We ran r2SCAN meta-GGA on YMgAgAu [#216] and found that its elastic constant C$_{11}$ is 109 GPa, its elastic constant C$_{12}$ is 69.3 GPa and its elastic constant C$_{44}$ is 20.9 GPa.

When Y3Sc2 [R-3m] is calculated with r2SCAN meta-GGA, the elastic constant C$_{11}$ is 87.3 GPa, the elastic constant C$_{12}$ is 28.4 GPa, the elastic constant C$_{13}$ is 16.4 GPa, the elastic constant C$_{33}$ is 85.2 GPa, the elastic constant C$_{44}$ is 25.1 GPa and the elastic constant C$_{14}$ is -13.8 GPa.

We ran r²SCAN+rVV10 on AgBiSbS$_{4}$ [#74] and found that its elastic constant C$_{11}$ is 83.0 GPa, its elastic constant C$_{12}$ is 44.5 GPa, its elastic constant C$_{13}$ is 51.4 GPa, its elastic constant C$_{22}$ is 89.4 GPa, its elastic constant C$_{23}$ is 62.2 GPa and its elastic constant C$_{33}$ is 80.5 GPa.

We ran r2SCAN meta-GGA on Sr$_{3}$MoO$_{6}$ [#12] and found that its elastic constant C$_{46}$ is -13.5 GPa.

We ran r2SCAN meta-GGA on Ca2GaN [Cmcm] and found that its elastic constant C$_{11}$ is 107 GPa, its elastic constant C$_{12}$ is 21.5 GPa, its elastic constant C$_{13}$ is 25.3 GPa, its elastic constant C$_{22}$ is 73.0 GPa, its elastic constant C$_{23}$ is 36.2 GPa and its elastic constant C$_{33}$ is 129 GPa.

We ran r²SCAN+U on brownmillerite-type La$_{2}$Co$_{2}$O$_{5}$ and found that its elastic constant C$_{11}$ is 128 GPa, its elastic constant C$_{12}$ is 86.8 GPa, its elastic constant C$_{13}$ is 97.8 GPa, its elastic constant C$_{22}$ is 189 GPa, its elastic constant C$_{23}$ is 123 GPa and its elastic constant C$_{33}$ is 174 GPa.

We ran r2SCAN meta-GGA on La$_{2}$Pt [#62] and found that its elastic constant C$_{11}$ is 71.9 GPa, its elastic constant C$_{12}$ is 40.9 GPa, its elastic constant C$_{13}$ is 42.3 GPa, its elastic constant C$_{22}$ is 70.6 GPa, its elastic constant C$_{23}$ is 44.2 GPa and its elastic constant C$_{33}$ is 73.1 GPa.

We ran r²SCAN+rVV10 on HfVTe$_{4}$ [#10] and found that its elastic constant C$_{46}$ is 5.5 GPa.

We ran r2SCAN meta-GGA on Ba$_{2}$UO$_{2}$(PO$_{4}$)$_{2}$ [#2] and found that its elastic constant C$_{24}$ is 7.9 GPa, its elastic constant C$_{25}$ is 6.7 GPa, its elastic constant C$_{26}$ is -9.6 GPa, its elastic constant C$_{34}$ is 10.2 GPa, its elastic constant C$_{35}$ is -9.6 GPa and its elastic constant C$_{36}$ is -8.4 GPa.

When Zn$_{3}$Al$_{13}$ [#38] is calculated with r2SCAN meta-GGA, the elastic constant C$_{44}$ is 48.4 GPa, the elastic constant C$_{55}$ is 39.9 GPa and the elastic constant C$_{66}$ is 40.1 GPa.

When CrW$_{2}$Se$_{4}$S$_{2}$ [#7] is calculated with r²SCAN+rVV10, the elastic constant C$_{11}$ is 46.5 GPa, the elastic constant C$_{12}$ is 15.1 GPa, the elastic constant C$_{13}$ is 18.1 GPa, the elastic constant C$_{22}$ is 190 GPa, the elastic constant C$_{23}$ is 36.2 GPa and the elastic constant C$_{33}$ is 184 GPa.

We ran r2SCAN meta-GGA on Ti$_{3}$NiC [#63] and found that its elastic constant C$_{11}$ is 324 GPa, its elastic constant C$_{12}$ is 134 GPa, its elastic constant C$_{13}$ is 96.3 GPa, its elastic constant C$_{22}$ is 247 GPa, its elastic constant C$_{23}$ is 109 GPa and its elastic constant C$_{33}$ is 330 GPa.

We ran r²SCAN+rVV10 on Ca$_{5}$GeSe$_{6}$ [#12] and found that its elastic constant C$_{46}$ is 13.1 GPa.

When YRuRhGe2 [I-4m2] is calculated with r2SCAN meta-GGA, the elastic constant C$_{11}$ is 247 GPa, the elastic constant C$_{12}$ is 113 GPa, the elastic constant C$_{13}$ is 94.0 GPa, the elastic constant C$_{33}$ is 235 GPa, the elastic constant C$_{44}$ is 69.8 GPa and the elastic constant C$_{66}$ is 104 GPa.

We ran r²SCAN+rVV10 on Y$_{4}$AuTeSe$_{2}$ [#10] and found that its elastic constant C$_{44}$ is 54.5 GPa, its elastic constant C$_{55}$ is 54.8 GPa, its elastic constant C$_{66}$ is 34.3 GPa, its elastic constant C$_{15}$ is -19.0 GPa, its elastic constant C$_{25}$ is 25.3 GPa and its elastic constant C$_{35}$ is -1.8 GPa.

When MnCo$_{6}$Al$_{5}$ [#65] is calculated with r2SCAN meta-GGA, the elastic constant C$_{11}$ is 365 GPa, the elastic constant C$_{12}$ is 37.6 GPa, the elastic constant C$_{13}$ is 122 GPa, the elastic constant C$_{22}$ is 364 GPa, the elastic constant C$_{23}$ is 118 GPa and the elastic constant C$_{33}$ is 325 GPa.

When Ba$_{2}$RuIrGe$_{2}$ [#115] is calculated with r²SCAN+rVV10, the elastic constant C$_{11}$ is 135 GPa, the elastic constant C$_{12}$ is 43.5 GPa, the elastic constant C$_{13}$ is 16.5 GPa, the elastic constant C$_{33}$ is 18.4 GPa, the elastic constant C$_{44}$ is 11.5 GPa and the elastic constant C$_{66}$ is 64.5 GPa.

When Ba$_{3}$Zn$_{4}$Si$_{4}$ [#71] is calculated with r2SCAN meta-GGA, the elastic constant C$_{11}$ is 122 GPa, the elastic constant C$_{12}$ is 29.9 GPa, the elastic constant C$_{13}$ is 32.8 GPa, the elastic constant C$_{22}$ is 76.5 GPa, the elastic constant C$_{23}$ is 33.3 GPa and the elastic constant C$_{33}$ is 109 GPa.

When La$_{2}$IrGa$_{3}$ [#8] is calculated with r2SCAN meta-GGA, the elastic constant C$_{11}$ is 92.5 GPa, the elastic constant C$_{12}$ is 62.1 GPa, the elastic constant C$_{13}$ is 47.6 GPa, the elastic constant C$_{22}$ is 139 GPa, the elastic constant C$_{23}$ is 66.1 GPa and the elastic constant C$_{33}$ is 119 GPa.

We ran r2SCAN meta-GGA on WRh$_{2}$Pt$_{4}$ [#12] and found that its elastic constant C$_{46}$ is 4.8 GPa.

We ran r²SCAN+U on MgNiP$_{4}$O$_{12}$ [#15] and found that its elastic constant C$_{44}$ is 72.3 GPa, its elastic constant C$_{55}$ is 46.4 GPa, its elastic constant C$_{66}$ is 49.6 GPa, its elastic constant C$_{15}$ is 2.9 GPa, its elastic constant C$_{25}$ is -6.2 GPa and its elastic constant C$_{35}$ is -0.2 GPa.

We ran r²SCAN+rVV10 on SrZrSb$_{2}$ [#166] and found that its elastic constant C$_{11}$ is 97.7 GPa, its elastic constant C$_{12}$ is 28.6 GPa, its elastic constant C$_{13}$ is 43.9 GPa, its elastic constant C$_{33}$ is 92.4 GPa, its elastic constant C$_{44}$ is 49.7 GPa and its elastic constant C$_{14}$ is 21.9 GPa.

When ordered Hg$_{0.5}$Cd$_{0.5}$Te [#62] is calculated with r²SCAN+rVV10, the elastic constant C$_{44}$ is 3.7 GPa, the elastic constant C$_{55}$ is 0.3 GPa and the elastic constant C$_{66}$ is 2.2 GPa.

When La$_{3}$Ga$_{2}$Si$_{4}$ [#12] is calculated with r2SCAN meta-GGA, the elastic constant C$_{46}$ is 9.9 GPa.